compound  theory  remark  result
hexagonal GaN(11-20)/tetragonal Rb$_{2}$HgO$_{2}$(101) interface  r²SCAN+rVV10 with HSE06 band edges  -  valence band offset of GaN with respect to Rb$_{2}$HgO$_{2}$ 0.673 eV; conduction band offset of GaN with respect to Rb$_{2}$HgO$_{2}$ 0.479 eV
cubic KF(100)/orthorhombic CsS(101) interface, lattice match 3  r²SCAN+rVV10 with HSE06 band edges  -  valence band offset of KF with respect to CsS -4.06 eV; conduction band offset of KF with respect to CsS 1.63 eV
tetragonal SrMoO$_{4}$(001)/cubic Cu$_{3}$VSe$_{4}$(100) interface  r²SCAN+rVV10 with HSE06 band edges  -  valence band offset of SrMoO$_{4}$ with respect to Cu$_{3}$VSe$_{4}$ -2.44 eV; conduction band offset of SrMoO$_{4}$ with respect to Cu$_{3}$VSe$_{4}$ 1.05 eV
orthorhombic MoO$_{3}$(100)/cubic CdTe(110) interface  r²SCAN+rVV10 with HSE06 band edges  -  valence band offset of MoO$_{3}$ with respect to CdTe -3.24 eV; conduction band offset of MoO$_{3}$ with respect to CdTe -1.33 eV
Pna21 MgSiN2(010) on Pnma LaGaO3(110)  r²SCAN+rVV10 with HSE06 band edges  -  valence band offset of MgSiN$_{2}$ with respect to LaGaO$_{3}$ 1.80 eV; conduction band offset of MgSiN$_{2}$ with respect to LaGaO$_{3}$ 1.88 eV
cubic ThO$_{2}$(111)/cubic CeO$_{2}$(111) interface  r²SCAN+rVV10 with HSE06 band edges  -  valence band offset of ThO$_{2}$ with respect to CeO$_{2}$ -0.0525 eV; conduction band offset of ThO$_{2}$ with respect to CeO$_{2}$ 2.50 eV
cubic NaCl(100)/cubic PbTe(100) interface  r²SCAN+rVV10 with HSE06 band edges  -  valence band offset of NaCl with respect to PbTe -3.09 eV; conduction band offset of NaCl with respect to PbTe 3.21 eV
cubic ZnS(110)/monoclinic ZrSe$_{3}$(001) interface  r²SCAN+rVV10 with HSE06 band edges  -  valence band offset of ZnS with respect to ZrSe$_{3}$ -0.324 eV; conduction band offset of ZnS with respect to ZrSe$_{3}$ 2.13 eV
Fm-3m SrF2(111) on P-3m1 CaZn2As2(0001)  r²SCAN+rVV10 with HSE06 band edges  -  valence band offset of SrF$_{2}$ with respect to CaZn$_{2}$As$_{2}$ -6.30 eV; conduction band offset of SrF$_{2}$ with respect to CaZn$_{2}$As$_{2}$ 1.56 eV
tetragonal InGaP$_{2}$(100) [zincblende (110)]/hexagonal WSe$_{2}$(0001) interface, lattice match 2  r²SCAN+rVV10 with HSE06 band edges  -  valence band offset of InGaP$_{2}$ with respect to WSe$_{2}$ -0.179 eV; conduction band offset of InGaP$_{2}$ with respect to WSe$_{2}$ 0.186 eV
orthorhombic CaZrO$_{3}$(010)/monoclinic Ca$_{3}$WO$_{6}$(001) interface  r²SCAN+rVV10 with HSE06 band edges  -  valence band offset of CaZrO$_{3}$ with respect to Ca$_{3}$WO$_{6}$ 0.133 eV; conduction band offset of CaZrO$_{3}$ with respect to Ca$_{3}$WO$_{6}$ 1.15 eV
cubic CaF$_{2}$(110)/monoclinic Ba$_{2}$TiO$_{4}$(10-1) interface  r²SCAN+rVV10 with HSE06 band edges  -  valence band offset of CaF$_{2}$ with respect to Ba$_{2}$TiO$_{4}$ -2.91 eV; conduction band offset of CaF$_{2}$ with respect to Ba$_{2}$TiO$_{4}$ 0.816 eV
Cmc21 Si2N2O(010) on P41212 TeO2(101)  r²SCAN+rVV10 with HSE06 band edges  -  valence band offset of Si$_{2}$N$_{2}$O with respect to TeO$_{2}$ -0.806 eV; conduction band offset of Si$_{2}$N$_{2}$O with respect to TeO$_{2}$ 1.72 eV
Fm-3m KF(100) on P42/ncm AuI(001)  r²SCAN+rVV10 with HSE06 band edges  -  valence band offset of KF with respect to AuI -3.14 eV; conduction band offset of KF with respect to AuI 3.15 eV
cubic NaCl(100)/cubic MgSe(100) interface, lattice match 2  r²SCAN+rVV10 with HSE06 band edges  -  valence band offset of NaCl with respect to MgSe -2.36 eV; conduction band offset of NaCl with respect to MgSe 1.79 eV
orthorhombic SnS(100)/orthorhombic ScAlN$_{2}$(100) [wurtzite (11-20)] interface  r²SCAN+rVV10 with HSE06 band edges  -  valence band offset of SnS with respect to ScAlN$_{2}$ 1.11 eV; conduction band offset of SnS with respect to ScAlN$_{2}$ -1.87 eV
hexagonal MgTe(10-10)/tetragonal La$_{2}$O$_{2}$Te(101) interface  r²SCAN+rVV10 with HSE06 band edges  -  valence band offset of MgTe with respect to La$_{2}$O$_{2}$Te -0.317 eV; conduction band offset of MgTe with respect to La$_{2}$O$_{2}$Te 0.179 eV
Fm-3m MgO(100) on Pnnm OsSb2(101)  r²SCAN+rVV10 with HSE06 band edges  -  valence band offset of MgO with respect to OsSb$_{2}$ -3.15 eV; conduction band offset of MgO with respect to OsSb$_{2}$ 2.65 eV
SiO$_{2}$(100) (P4$_{1}$2$_{1}$2)/tetragonal BaTiO$_{3}$(110) interface  r²SCAN+rVV10 with HSE06 band edges  -  valence band offset of SiO$_{2}$ with respect to BaTiO$_{3}$ -1.44 eV; conduction band offset of SiO$_{2}$ with respect to BaTiO$_{3}$ 2.83 eV
cubic YN(100)/cubic CsPbF$_{3}$(100) interface  r²SCAN+rVV10 with HSE06 band edges  -  valence band offset of YN with respect to CsPbF$_{3}$ 0.700 eV; conduction band offset of YN with respect to CsPbF$_{3}$ -0.997 eV
cubic GaAs(110)/cubic CrN(100) interface  r²SCAN+rVV10 with HSE06 band edges  -  valence band offset of GaAs with respect to CrN 0.275 eV; conduction band offset of GaAs with respect to CrN -0.0378 eV
cubic YN(100)/rhombohedral SrZrN$_{2}$(10-14) interface  r²SCAN+rVV10 with HSE06 band edges  -  valence band offset of YN with respect to SrZrN$_{2}$ 0.0607 eV; conduction band offset of YN with respect to SrZrN$_{2}$ -0.0219 eV
cubic NaBr(100)/tetragonal PrOBr(001) interface  r²SCAN+rVV10 with HSE06 band edges  4f levels left out  valence band offset of NaBr with respect to PrOBr 0.480 eV; conduction band offset of NaBr with respect to PrOBr 0.439 eV
cubic KCl(110)/cubic Cu$_{3}$NbSe$_{4}$(110) interface  r²SCAN+rVV10 with HSE06 band edges  -  valence band offset of KCl with respect to Cu$_{3}$NbSe$_{4}$ -2.52 eV; conduction band offset of KCl with respect to Cu$_{3}$NbSe$_{4}$ 1.93 eV
tetragonal InGaAs$_{2}$(100) [zincblende (110)]/cubic Ge(110) interface  r²SCAN+rVV10 with HSE06 band edges  -  valence band offset of InGaAs$_{2}$ with respect to Ge -0.444 eV; conduction band offset of InGaAs$_{2}$ with respect to Ge -0.556 eV
Fm-3m CaTe(100) on Ia-3 Sc2O3(100)  r²SCAN+rVV10 with HSE06 band edges  -  valence band offset of CaTe with respect to Sc$_{2}$O$_{3}$ 3.62 eV; conduction band offset of CaTe with respect to Sc$_{2}$O$_{3}$ -0.0432 eV
Fm-3m KBr(100) on Fm-3m TmN(100), fit 2  r²SCAN+rVV10 with HSE06 band edges  4f levels left out  valence band offset of KBr with respect to TmN -2.99 eV; conduction band offset of KBr with respect to TmN 1.59 eV
Fm-3m BaF2(110) on I41/amd ScVO4(100)  r²SCAN+rVV10 with HSE06 band edges  -  valence band offset of BaF$_{2}$ with respect to ScVO$_{4}$ -1.71 eV; conduction band offset of BaF$_{2}$ with respect to ScVO$_{4}$ 2.99 eV
tetragonal ZnSnP$_{2}$(110)/cubic BaSe(100) interface  r²SCAN+rVV10 with HSE06 band edges  -  valence band offset of ZnSnP$_{2}$ with respect to BaSe 0.817 eV; conduction band offset of ZnSnP$_{2}$ with respect to BaSe -0.133 eV
cubic BaO(100)/cubic CoAl$_{2}$O$_{4}$(100) interface  r²SCAN+rVV10 with HSE06 band edges  -  valence band offset of BaO with respect to CoAl$_{2}$O$_{4}$ 1.85 eV; conduction band offset of BaO with respect to CoAl$_{2}$O$_{4}$ -0.0146 eV
cubic RbCl(100)/tetragonal Li$_{2}$CN$_{2}$(101) interface  r²SCAN+rVV10 with HSE06 band edges  -  valence band offset of RbCl with respect to Li$_{2}$CN$_{2}$ -2.11 eV; conduction band offset of RbCl with respect to Li$_{2}$CN$_{2}$ -0.733 eV
cubic SrO(100)/cubic LaN(100) interface  r²SCAN+rVV10 with HSE06 band edges  -  valence band offset of SrO with respect to LaN -2.49 eV; conduction band offset of SrO with respect to LaN 1.64 eV